Calculated properties

- MgZnTe2 in I-42d: DFT (PBEsol) frequency of the lowest Γ-point optical mode (negative values denote imaginary frequencies) 50.69 cm⁻¹, Tr(κL)/3 at 300 K 9.520 W/mK, in-plane (⊥ c) lattice thermal conductivity at 300 K 9.204 W/mK, κL along the c axis at 300 K 10.15 W/mK, directionally averaged lattice thermal conductivity at 300 K without isotope scattering 9.802 W/mK
- VIr in P21/m, on the lattice of NbIr: SOGGA11 electronic DOS in a window of about ±0.2 eV centered on the Fermi energy 1.072 states/eV per atom, average vF 2.793 10⁵ m/s